Calculated properties

wurtzite AlN (P6₃mc), substitutional platinum on the aluminum site, total magnetization (μB): 1 for q = +2, 2 for q = +1 by HSE06 -> mass-weighted atomic displacement between the relaxed +2 and +1 charge states 1.40 amu^½ Å, maximum atomic displacement between charge states +2 and +1 0.12 Å
HfO₄Zr (Pc), yttrium-vacancy pair (Y_Zr–Va_O), O position, neighbour shell 1 Hf + 2 Zr averaging 2.11 Å, spin moment 1 μB at q = -2, 0 μB at q = -3 by DD-r2SCAN (remark: one charge is never the lowest (negative U); the pair isn't bound at some charges) -> mass-weighted atomic displacement between the relaxed -2 and -3 charge states 4.12 amu^½ Å, maximum atomic displacement between charge states -2 and -3 0.37 Å
monoclinic HfO₂ (P2₁/c), aluminum-vacancy pair (Al_Hf–Va_O), 4-fold Hf-coordinated O site, mean distance 2.20 Å, total magnetic moment 1 μB for q = 0 and 0 μB for q = -1, metastable configuration for q = 0 by HSE06 -> mass-weighted atomic displacement between the relaxed 0 and -1 charge states 2.80 amu^½ Å, maximum atomic displacement between charge states 0 and -1 0.11 Å
InGaZnO4 (P2/m), Mg on Zn's site next to a vacancy of Zn, with its cations ordered, net spin 1 μB at charge +1 and 0 μB at charge 0 by DD-r2SCAN (remark: one charge is never the lowest (negative U)) -> mass-weighted atomic displacement between the relaxed +1 and 0 charge states 3.29 amu^½ Å, maximum atomic displacement between charge states +1 and 0 0.29 Å
hexagonal GaN, oxygen-vacancy pair (O_N–Va_Ga), total magnetization (μB): 1 for q = +1, 2 for q = 0 by r²SCAN (remark: the spin is unsure; may be a broken-symmetry spin state) -> mass-weighted atomic displacement between the relaxed +1 and 0 charge states 1.34 amu^½ Å, maximum atomic displacement between charge states +1 and 0 0.09 Å
α-quartz O₂Si (P3₂21), aluminum-arsenic pair (Al_Si–As_Si), total magnetization (μB): 1 for q = +1, 0 for q = 0 by HSE06 -> mass-weighted atomic displacement between the relaxed +1 and 0 charge states 2.03 amu^½ Å, maximum atomic displacement between charge states +1 and 0 0.17 Å
hexagonal La₂O₃, interstitial oxygen, total magnetization (μB): 1 for q = -1, 0 for q = -2 by HSE06 (remark: one charge is never the lowest (negative U)) -> mass-weighted atomic displacement between the relaxed -1 and -2 charge states 4.12 amu^½ Å, maximum atomic displacement between charge states -1 and -2 0.20 Å
cubic O₃Y₂ (Ia3̄), vacant yttrium site, 6-fold O-coordinated Y site, mean distance 2.28 Å, total magnetic moment 1 μB for q = 0 and 0 μB for q = -1 by DD-r2SCAN (remark: one charge is never the lowest (negative U)) -> mass-weighted atomic displacement between the relaxed 0 and -1 charge states 2.91 amu^½ Å, maximum atomic displacement between charge states 0 and -1 0.14 Å
4H-SiC (P63mc), C on Si's site next to Cl on C's site, on the hexagonal site of C and the quasi-cubic site of Si, net spin 0 μB at charge +3 and 1 μB at charge +2, in a metastable form at charge +2 by HSE06 -> mass-weighted atomic displacement between the relaxed +3 and +2 charge states 0.67 amu^½ Å, maximum atomic displacement between charge states +3 and +2 0.07 Å
monoclinic O₂Zr, substitutional iridium on the zirconium site, total magnetization (μB): 4 for q = +3, 3 for q = +2 by r²SCAN (remark: the spin is unsure; one charge would lose its carrier to a band) -> mass-weighted atomic displacement between the relaxed +3 and +2 charge states 2.12 amu^½ Å, maximum atomic displacement between charge states +3 and +2 0.17 Å
beta-Ga₂O₃ (C2/m), calcium-vacancy pair (Ca_Ga–Va_Ga), on Ga bonded to 4 O at 1.84 Å on average and Ga bonded to 4 O at 1.84 Å on average, magnetization 4 μB per cell at charge +2 and 3 μB per cell at charge +1, not the lowest-energy form at charge +1 by HISS (remark: it has rearranged away from the named sites; one charge is never the lowest (negative U); the same atoms are lower as another defect; the spin is unsure) -> mass-weighted atomic displacement between the relaxed +2 and +1 charge states 2.70 amu^½ Å, maximum atomic displacement between charge states +2 and +1 0.19 Å
diamond cubic Si (Fd-3m), Tc on Si's site, net spin 2 μB at charge +1 and 1 μB at charge 0 by r²SCAN (remark: one charge would lose its carrier to a band) -> mass-weighted atomic displacement between the relaxed +1 and 0 charge states 0.64 amu^½ Å, maximum atomic displacement between charge states +1 and 0 0.04 Å